DFT results

At the rev-vdW-DF2 level, the band of the antisymmetric Si-H stretch of SiH2 bonded to Cl and Si (one mode per cell) at the reacting site after the step SiH2Cl2(g) → SiH2Cl* + Cl* (at the two atoms of one dimer (bare Si and bare Si)) on H/Si(001)-(2×1) (fully covered apart from the reacting sites) (cell area 2.4 nm²) (remark: not checked against measurements; the product may have lower forms) shows a surface-normal component of the infrared intensity per cell of 3.1 km/mol.

At the r²SCAN+rVV10 level, the band of the bend of OH bonded to Si (mixed with the Si-O stretch of OH bonded to Si; 2 modes per cell) at the reacting site before the step O-HfCl3* + NH3 → O-HfCl2(NH2)* + HCl (earlier: HfCl4 binds at O-H and loses Cl as HCl) on hydroxylated α-cristobalite SiO2(101) (single silanols, 4.9 OH/nm²) (cell area 1.6 nm²) (remark: not checked against measurements) shows a surface-normal component of the infrared intensity per cell of 93 km/mol.